crystal; space group; functional; volume per atom [Å3/atom]
YAg2Au4Al; R-3m; r²SCAN; 18